Calculations on a Zn atom (bonded to 4 O; 3.36 Å from the defect) at interstitial H (charge +1; as a hydroxyl; nearest metals In at 2.6 Å, In at 2.6 Å, Ga at 2.8 Å, Zn at 3.4 Å and In at 3.5 Å) in a-InGaZnO4 at a low density of 4.75 g/cm³ with HSE06 on r²SCAN geometries (remark: such values missed their lab check; a learned potential made the glass) yield a ⁶⁷Zn C_Q of 10.9 MHz.